Computed values

At the PBEsol on r²SCAN geometries level, one impact of a neutral 25 eV H atom on bare W(110) (incident along the normal, on a line that passes 0.87 Å from W at the top and 0.84 Å from W 2.1 Å below the top, slab at 0 K, at the moment of the greatest force on the projectile) (remark: not checked against measurements; one trajectory, not a mean; leaves out the loss to the electrons, which may be larger) shows a potential energy change ΔE_pot from the resting slab and far-off projectile of 20.68 eV.
According to TASK, an O vacancy with added NH near the interface of amorphous HfO2 on amorphous In2O3 (0.0 Å into the amorphous HfO2 from interface 1) (remark: one site in one model; a metastable level in HSE06; the glass itself may hold the carrier; the passivant doesn't stay bonded at the defect; the defect moves or rebonds away from this site; a nearby site is lower; a lower state of another sort isn't counted; includes a wider rearrangement of the stack; its depth differs with its charge; the same calculation in HSE06 missed its lab check) has an E(+5/+4) − EV, with EV of amorphous In2O3 of 0.74 eV and an E(+4/+3) − EV, with EV of amorphous In2O3 of 0.80 eV.
According to PW6B95-D3(BJ)//ωB97X-D3(BJ), the gas-phase formation of MoClF4 and SiCl3F from MoF5 and SiCl4 via ligand exchange (remark: not checked against measurements) has an activation enthalpy at 298 K relative to the separated reactants on the doublet surface of 25.1 kJ mol⁻¹.
At the r²SCAN+rVV10 level, MoO2Cl2 adsorbed on bare NiO(100) (coverage 0.73 per nm², intact) (remark: not checked against measurements; no Hubbard U) shows an electronic adsorption energy ΔE_ads, exothermic negative of -2.02 eV.
At the LC-ωPBE-D3(BJ)/SMD//B3LYP-D4 level, H2O2-mediated cleavage of the Sn–N bond in aqueous solution (O–O bond preserved, oxidised tin nitride surface modelled as a Sn(OH)3-NHSn(OH)3 cluster) (3 additional explicit waters, etchant concentration 1 mol/L, via initial coordination of the entering group to the metal) (remark: this method missed its lab check; the metal has fewer neighbors than in many solids, so may react far more easily than its film; the metal may hold too few waters; ωB97M-V's barriers on metals are below measured ones; forms with a further bridge, which can be much lower, were left out) shows an activation free energy at 25 °C (largest rise from the reactants or any earlier minimum) of 63.6 kJ mol⁻¹ and a lg(k/s⁻¹) per bond from Eyring theory at 25 °C and c(etchant) = 1 mol/L of 1.7.
According to harmonic transition-state theory on rev-vdW-DF2, the reaction SiI2CH3* → SiICH3* + I* on Sc/Si-terminated ScSi(010) (axes c < a < b) (remark: this method missed its lab check on barriers; further bonds break past the saddle) has a log10(k1/s⁻¹), forward step, T = 200 °C of 4.8, a log10(k1/s⁻¹), forward step, T = 300 °C of 6.4 and a log10(k1/s⁻¹), forward step, T = 400 °C of 7.5.
According to hybrid DFT (HSE06), Hg on Si's site in α-quartz SiO2 (space group P3221) (charge +1, spin 3/2, about C1 symmetry, nucleus: O with 2 Si at 1.60 to 1.62 Å, 2.54 Å from the atom with the most spin) (remark: a lower, rearranged state exists; the ground state is unsure) has an isotropic ¹⁷O HFCC of -6.19 MHz, an A_dip(¹⁷O) (A∥ = A_iso + 2A_dip) of -1.99 MHz, an electric quadrupole interaction constant eQV_zz/h of O-17 of -5.26 MHz, a quadrupole asymmetry parameter of 0.28, a Voronoi atomic spin population ρ of 0.032 electrons and a s contribution to the site's PAW-sphere spin magnetisation of 0.002 electrons.
According to ωB97M-V/SMD//B3LYP-D4, the aqueous cleavage of the Sn-O bond of Sn(OH)3-OSn(OH)3 (a cluster model of SnO2) by H3PO4 (1 further explicit water, etchant at 1 mol/L, a path on which the metal first binds the new group) (remark: this method missed its lab check; includes the metal's uptake of water; the metal may hold too few waters; forms with a further bridge, which can be much lower, were left out) has an electronic energy of the reactant complex relative to the isolated reactants of -103.5 kJ mol⁻¹, an electronic energy change from the separated reactants to the first transition state (forming the Sn-O bond) of -102.7 kJ mol⁻¹, an electronic energy ΔE of intermediate 1 (bond unbroken, new ligand other than H₂O on the metal centre) with respect to the free reactants of -158.5 kJ mol⁻¹, an electronic energy of the hydrogen-transfer transition state (TS2) referenced to the infinitely separated reactants of -126.7 kJ mol⁻¹, an electronic energy of the second intermediate (bond intact, new non-water ligand on the metal) relative to separated reactants of -149.2 kJ mol⁻¹ and an electronic energy of the third transition state (Sn–O bond breaking) with respect to the separated reactants of -111.7 kJ mol⁻¹.
At the r²SCAN ΔSCF level, Al on Si's site next to Cl on C's site in 4H-SiC (space group P63mc) (4H polytype, charge +2, on the Si site with 4 C at 1.88 to 1.89 Å and the C site with 4 Si at 1.89 Å, atom: Al with 3 C at 1.91 Å and 1 Cl at 2.38 Å, part of the defect) (remark: such values missed their lab check, which had only other elements) shows an Al 2p core-level shift with respect to Al_Si in the -1 charge state of 1.98 eV, an Al 2p initial-state CLS vs. Al_Si (q = -1) of 1.91 eV and a core-hole screening contribution to the Al 2p binding-energy shift with respect to substitutional Al_Si with charge -1 of 0.07 eV.
According to DD-PBE0 on HSE06 geometries, Al on Ga's site next to Zn on Ga's site in wurtzite GaN (space group P63mc) (charge 0, spin 1/2, about C1 symmetry, nucleus: Ga with 4 N at 1.93 to 1.96 Å, 1.95 Å from the atom with the most spin, the 3rd highest in isotropic coupling's size of 3 such) has a ⁶⁹Ga quadrupole coupling constant of 12.7 MHz and a Voronoi atomic spin population ρ of -0.004 electrons.
At the PBEsol on HSE06 geometries level, a substitutional Ru impurity at the Ti site (RuTi) in tetragonal TiSrO3 (space group I4/mcm, No. 140) (charge -1, spin 1/2, about C4h symmetry, nucleus: Ti with 6 O at 1.90 to 1.99 Å, 3.88 Å from the atom with the most spin, mean of 4 alike) (remark: hardly checked against measurements for such a metal; some of the distortion may be the host's own) shows an isotropic HFCC of titanium-47 of 0.97 MHz and a ⁴⁷Ti anisotropic hyperfine coupling b (A∥ = a + 2b) of 0.33 MHz.
At the r²SCAN+rVV10 level, a substitutional Ba impurity at the Hf site (BaHf) in 1T-HfS2 (remark: a lower state may be missing) shows a number of unpaired electrons per defect of charge -1 of 1, a number of unpaired electrons per defect of charge -2 of 0.0 and a local magnetic moment on the Ba atom in charge state -1, within its PAW sphere of 0.03 Bohr magnetons.
At the r²SCAN+rVV10 level, the reaction Si-H + CH3OH → Si-OCH3 + H2 of one molecule with one Si-H bond in hydrogenated a-Si containing 10 atomic percent hydrogen (represented by H12Si108) (at one 1.5 Å bond picked as typical, with the attacked Si bonded to H at 1.50, Si at 2.38, Si at 2.39 and Si at 2.41 Å, and the leaving H to 1 Si, with the molecule beside it, before it reacts) (remark: a learned potential made the glass) shows a net atomic charge on the attacked Si (Bader) of 0.59 e, a Bader effective charge of the departing H atom of -0.64 e, a partial charge (Bader) on the molecule's O of -1.18 e and a Bader charge of the transferred hydrogen of 0.59 e.
According to DFT (r2SCAN), Li substituted at the Ni position in non-crystalline Ni60Nb40 (mean value over the sites sampled) (remark: a learned potential made the glass) has a Li Bader charge of 0.81 e, a QTAIM atomic volume of Li of 2.8 Å3, an on-site magnetic moment of Li of 0 Bohr magnetons and a distance from Li to its nearest neighbor of 2.27 Å.
At the r²SCAN on HSE06 geometries level, the Li–Ca complex (LiGa–CaGa) in beta-Ga2O3 (charge -2, spin 1/2, on the Ga site with 4 O at a mean 1.84 Å and the Ga site with 6 O at a mean 2.00 Å, about C1 symmetry, nucleus: Li with 4 O at 1.84 to 1.95 Å, part of the defect, 1.95 Å from the atom with the most spin) shows a ⁷Li Fermi contact coupling A_iso of -3.46 MHz, a lithium-7 axial hyperfine parameter (A∥ − a_iso)/2 of 3.03 MHz, a CQ(⁷Li) of -0.17 MHz and a Voronoi atomic spin population ρ of -0.001 electrons.
According to r²SCAN with half a core hole, an O atom (neighbours Ga at 1.83 Å (which has 4 O), Ga at 1.88 Å (5 O), Ga at 1.91 Å (4 O); 3.2 Å from the defect) at an O vacancy (charge 0; the missing O was bonded to 2 Ga and 1 Zn; nearest metals Ga at 1.5 Å, Ga at 1.6 Å, Zn at 3.3 Å, Ga at 3.3 Å and Ga at 3.5 Å) in amorphous GaZnO_x (Ga/Zn = 2/1) (broadening = 1 eV, energy calibrated to expt. ZnO peak) (remark: not checked against measurements; a learned potential made the glass) has an absolute height of the 1st of 3 peaks in the oxygen K-edge absorption spectrum of 0.90 Mb, an O K-edge XAS intensity at the top of peak 2 of 3 (as a cross section) of 1.06 Mb and an O K-edge absorption cross section at the 3rd of 3 peaks of 1.12 Mb.
According to LC-ωPBE + transition-state theory with a kT/h prefactor, an O vacancy defect near the polar-face SiO2/4H-SiC interface, model no. 4 (3.3 Å into the amorphous SiO2 from interface 1, the Si face, (0001), of 4H-SiC against SiO2, total charge 0, reaction: Si-Si + a free H atom → Si• + H-Si, or a bridge of H) (remark: one path at one site in one model; may include a change elsewhere in the stack; not checked against measurements) has a log10 kr (s⁻¹, ZPE-corrected, T = 125 °C) of -15.7 and a log10 kr (s⁻¹, ZPE-corrected, T = 400 °C) of -3.8.
At the optB88-vdW on rev-vdW-DF2 geometries level, an ordered monolayer of the carboxylic acid C7HF5O2 (R-COOH → RCOO* + ½ H2, R = pentafluorophenyl) on unfunctionalized RuAl(110) (3.99 × 10¹⁴ molecules/cm², 2 per cell) (remark: not checked against measurements; r2SCAN+rVV10's magnetism here may be an artefact; noisy by about 0.05 eV) shows a bare-substrate work function of 4.92 eV.
At the DFT-PBEsol level, Hf migration by the interstitial mechanism in wurtzite BeO (space group P63mc) (path: the lowest for long-range travel within one plane, charge +4) (remark: a rival form or path lies close; not checked against measurements) shows a ΔP_min, lowest principal value of the transition-state elastic dipole tensor less the orientational average of the ground-state one (P > 0 for expansion) of -15.7 eV, a second-largest eigenvalue of the migration dipole tensor P_sad − ⟨Pgs⟩, ground state averaged over its orientations, positive sign for dilation of 0.9 eV and a highest principal value of the activation elastic dipole tensor (saddle point minus orientation-averaged ground state, positive for expansion) of 20.1 eV.
At the HSE06 (relaxed in HSE06) level, H at an interstitial site in amorphous In-Ga-Zn oxide (In:Ga:Zn = 2:3:1 at. ratio) (simulation cell of 174 atoms, sample ID 6, Fermi level at the conduction band bottom, energies vs. ½H2) (remark: a learned potential made the glass; not checked against measurements) shows a formation energy of the most favorable site in the +1 charge state of -1.07 eV.
At the harmonic transition-state theory on optB88-vdW//rev-vdW-DF2 level, the surface reaction HCOOH* → CHOH* + O* over Ir(211) in the presence of 1.6 adsorbed acac groups per nm² (1.82 nm² cell, acac: acetylacetonate) (remark: the same calculation in rev-vdW-DF2 missed its lab check on clean surfaces' barriers; the layer has a lower arrangement that the search missed; counts from the reactant's rearranged layer; the top may be too high, as its layer is in a higher form than the reactant's; the search may have missed a lower arrangement of the layer; any barrier to entering the layer is left out) shows a log10 of the unblocked reaction probability per gas-surface encounter at 300 °C (no blocking by the layer) of -2.1.
At the DFT (r2SCAN) level, Pd on N's site in Ta4N3 (space group I4/mmm) (vacancy-ordered rock-salt structure, the lowest of the inequivalent sites) (remark: not checked against measurements; the ideal crystal is unstable in this method) shows a Pd impurity formation energy, referenced to bulk Pd and N2 of 6.94 eV.
At the LAK on r²SCAN geometries level, an H atom (neighbours Zn at 1.72 Å (which has 4 O), Ga at 1.82 Å (4 O); nearest O at 2.52 and 2.63 Å) at an O vacancy holding one H (charge -1; as H on metal; the missing O was bonded to 1 In, 1 Ga and 1 Zn; nearest metals Zn at 2.2 Å, Ga at 2.2 Å, In at 2.5 Å, Ga at 2.8 Å and Zn at 3.1 Å) in amorphous In-Ga-Zn oxide (In:Ga:Zn = 1:4:1) (remark: such values missed their lab check, which had only other elements; a learned potential made the glass; it may ionize in a larger cell; metals trap two of the electrons, and in HSE06 such forms are almost never as stable as charge +1) shows a C_Q (e²qQ/h) of ²H of 0.063 MHz and a η (EFG) of 0.10.
According to r²SCAN+rVV10, HfO2 (polar orthorhombic Pca2₁) doped with Y on 12.5% of the cation sublattice and charge-balanced by vacancies on 3.12% of O sites (biaxially strained (+2%) (111) film, single Hf28Y4O62 SQS, coherent polarization reversal, O-crossing path through Pbcm (cation planes traversed)) (remark: this method missed its lab check; real films switch at far lower fields) has an intrinsic Ec from the steepest slope of the path (forward) of 23.9 MV/cm and a backward-switching intrinsic Ec, from the steepest gradient of the energy–polarization path of 30.8 MV/cm.